Computed values

| formula | case | functional | remark | result |
|---|---|---|---|---|
| alpha-Al2O3 | pair made of C at the O position and a Cu interstitial, charge 0, spin 1/2, about C1 symmetry, nucleus: O with 4 Al at 1.88 to 2.14 Å and 1 Cu at 2.10 Å, 2.1 Å from the atom with the most spin | PBEsol on HSE06 geometries | - | isotropic ¹⁷O hyperfine coupling a -15.0 MHz; axial ¹⁷O hyperfine coupling b (A∥ = a + 2b) -5.83 MHz; quadrupole coupling eQVzz/h of ¹⁷O 2.40 MHz; net spin on the atom (in its Voronoi cell) 0.032 electrons |
| zinc-blende BN | pair made of C at the N position and O at the N position, charge +1, spin 1/2, about C1 symmetry, nucleus: B with 3 N at 1.53 to 1.54 Å and 1 C at 1.72 Å, 1.72 Å from the atom with the most spin | r2SCAN on HSE06 geometries | in a test radical the isotropic part was over 25% off the all-electron value | isotropic ¹¹B hyperfine coupling a 22.0 MHz; axial ¹¹B hyperfine coupling b (A∥ = a + 2b) 13.4 MHz |
| Si(100)-(2×1):F with F–Si–Si–F dimers | N atom (in C8H24N4Zr; bonded to 2 C and Zr, and to Si of the surface; one of 2 alike) of reacted Zr(NMe2)4 (split into C4H12F2N2Zr (with F2 from the slab, with no bond to the surface) and 2 × C2H6N (on Si)), θ = 0.85 nm⁻² | PBEsol ΔSCF on r2SCAN+rVV10 geometries | its lab check passed, but had no case like this; other products may be lower | core-level N 1s binding energy (from the vacuum level of the adsorbate-free surface, calibrated to one measured line) 404.53 eV |
| AlN (0001) surface, H-covered | reaction N2H4(g) + H* → N2H3* + H2(g) (exchange with a surface group; the molecule's H atom bonds to the surface group's H atom, and the rest of the molecule stays on the surface) at a surface Al atom, one top atom in four left bare, the rest capped with H, 1.00 nm² cell | HSE06-D3(BJ)//r2SCAN+rVV10 | not checked against measurements; other bonds change too | reaction energy (from the separated reactants to the separated products) -3.08 eV; reaction energy (from the separated reactants to the adsorbed products, before desorption) -3.46 eV; desorption energy of the gaseous product 0.37 eV |
| aminated monoclinic HfO2(001) with surface densities of 3.8 bridging NH2/nm² and 3.8 bridging OH/nm² | band of the bend of OH bonded to two Hf (the lower in wavenumber of 2 such; one mode per cell) at the reacting site before the step N-H* + SiMe3(NMe2) → N-SiMe3* + HNMe2, slab model with a cell area of 1.1 nm² | DFT (PBEsol) | not checked against measurements | infrared intensity (per cell, field normal to the surface) 10 km/mol |
| intermediate of the proton-transfer (protolysis) reaction IrClF5 + HCl → IrCl2F4 + HF in the gas phase | quartet, reactive bonds: old Ir-F and new H-F only | PBE0-D3(BJ)//ωB97X-D3(BJ) | not checked against measurements; strong spin-orbit coupling is left out | enthalpy at 298 K relative to the separated reactants 32.8 kJ/mol |
| the reactant complex of the gas-phase protolysis ScCp2Cl + HCOOH → Sc(HCOO)Cp2 + HCl | singlet | ωB97X-D3(BJ) | - | Sc-Cl distance (bond that the reaction breaks) 2.48 Å; Sc-Cl Mayer bond order (bond that the reaction breaks) 0.76; H-O distance (bond that the reaction breaks) 1.02 Å; H-O Mayer bond order (bond that the reaction breaks) 0.81; Sc-O distance (bond that the reaction forms) 2.22 Å; Sc-O Mayer bond order (bond that the reaction forms) 0.32 |
| (0001)-oriented beta-Si3N4 with surface concentrations of 6.0 NH2/nm2 and 6.0 NH/nm2 | reaction Ta-N-H* + BCl3 → Ta-N-BCl2* + HCl (next cycle's ligand exchange; following N-H* + TaCl5 → N-TaCl4* + HCl and then N-TaCl4* + NH3 → N-TaCl3(NH2)* + HCl and then N-TaCl3(NH2)* + NH3 → N-TaCl2(NH2)2* + HCl and then N-TaCl2(NH2)2* + NH3 → N-TaCl(NH2)3* + HCl and then N-TaCl(NH2)3* + NH3 → N-Ta(NH2)4* + HCl; the grafted Ta is bonded to one NH of the surface), computational cell spanning 1.50 nm^2 | transition-state theory on HSE06-D3(BJ)//r2SCAN+rVV10 with a ωB97M-V cluster correction | r2SCAN+rVV10 missed its lab check on barriers; the products lie above the transition state | log10 of the rate constant of crossing the barrier in s⁻¹ (from the adsorbed state, 100 °C) -0.9; log10 of the rate constant of crossing the barrier in s⁻¹ (from the adsorbed state, 200 °C) 2.0; log10 of the rate constant of crossing the barrier in s⁻¹ (from the adsorbed state, 300 °C) 3.8; log10 of the rate constant of crossing the barrier in s⁻¹ (from the adsorbed state, 400 °C) 5.1 |